Computed values

trigonal Al1 As4 In5 P2 in P3m1, neutral As vacancy (site 4 of 4), 48-atom simulation cell
functional: AM05
remark: doubtful: the moment doesn't fit the electron count, so bands are partly filled on this k-mesh
net magnetic moment of the simulation cell (spin only): 0.551 Bohr magnetons
maximum spin magnetic moment on a single atom: 0.097 Bohr magnetons

In3GaAs4 in P3m1, Ge substituting for Ga, 1 in 4
functional: LDA
remark: doubtful: the moment doesn't fit the electron count, so bands are partly filled on this k-mesh
net magnetic moment of the simulation cell (spin only): 0.621 Bohr magnetons
maximum spin magnetic moment on a single atom: 0.135 Bohr magnetons

tetragonal Ga2 S2 Te1 in I4_1md, Cl dopant on a Te site, 1 out of 6
functional: PBEsol
remark: doubtful
net magnetic moment of the simulation cell (spin only): 0.110 Bohr magnetons
maximum spin magnetic moment on a single atom: 0.014 Bohr magnetons

monoclinic F7 H1 K2 Ti1 in P2_1/m, S dopant on a F site (site 2 of 5), 1 out of 28
functional: r²SCAN
net magnetic moment of the simulation cell (spin only): 1 Bohr magnetons

orthorhombic Mn1 O4 W1 in Cmcm, neutral H interstitial, 36-atom simulation cell
functional: r²SCAN
remark: not the ground state
net magnetic moment of the simulation cell (spin only): 29 Bohr magnetons
maximum spin magnetic moment on a single atom: 4.327 Bohr magnetons

orthorhombic Cs2 Mn3 Se4 in Ibam, neutral Se vacancy, 36-atom simulation cell
functional: TM
remark: not the ground state
net magnetic moment of the simulation cell (spin only): 60 Bohr magnetons
maximum spin magnetic moment on a single atom: 4.397 Bohr magnetons

ilmenite MgTiO3, Lu dopant on a Ti site, 1 out of 8
functional: PBEsol
net magnetic moment of the simulation cell (spin only): 1 Bohr magnetons
maximum spin magnetic moment on a single atom: 0.103 Bohr magnetons

monoclinic O3 S1 in P2_1/c, Ni dopant on a S site, 1 out of 8
functional: r²SCAN+rVV10
net magnetic moment of the simulation cell (spin only): 2 Bohr magnetons
maximum spin magnetic moment on a single atom: 0.657 Bohr magnetons

monoclinic Ba2 O5 Sc2 in C2/c, H dopant on an O site (site 2 of 4), 1 out of 20
functional: r²SCAN+D3(BJ)-ATM
net magnetic moment of the simulation cell (spin only): 1 Bohr magnetons
maximum spin magnetic moment on a single atom: 0.037 Bohr magnetons

monoclinic Al1 Ga1 In1 N3 in Cc, Hg dopant on an In site, 1 out of 6
functional: r²SCAN
net magnetic moment of the simulation cell (spin only): 1 Bohr magnetons
maximum spin magnetic moment on a single atom: 0.478 Bohr magnetons

rhombohedral Al3 Ga1 In2 N6 in R3, neutral In vacancy (site 1 of 2), 48-atom simulation cell
functional: r²SCAN
net magnetic moment of the simulation cell (spin only): 3 Bohr magnetons
maximum spin magnetic moment on a single atom: 0.556 Bohr magnetons

monoclinic Li5 Nb1 O5 in C2/c, neutral Li vacancy (site 1 of 3), 44-atom simulation cell
functional: HSE06
net magnetic moment of the simulation cell (spin only): 1 Bohr magnetons